PBE gives Si₂GeO₆ [C222] (-2.4% biaxial strain parallel to (001)) (remark: doubtful) a hole mass (harmonic mean over directions) of 2.432 m_e and an energy relative to the unstrained cell of 6.629 meV/atom.
LDA predicts that La₂ZnTiO₆ [R3̄] (-1% biaxial strain parallel to (0001)) (remark: doubtful) has a hole mass (harmonic mean over directions) of 0.859 m_e.
PBEsol predicts that BaHg₂Si₂Se₇ [Pc] (+1% biaxial strain parallel to (001)) has a hole mass (harmonic mean over directions) of 0.832 m_e, an energy relative to the unstrained cell of 0.422 meV/atom and a mean in-plane stress, positive in tension of 0.302 GPa.
PBE gives CdInAlO₄ [R3m] (+2% [0001] uniaxial strain, lateral dimensions fixed) (remark: doubtful: the differences between the cells may be largely numerical noise or rounding) a hole mass (harmonic mean over directions) of 2.855 m_e.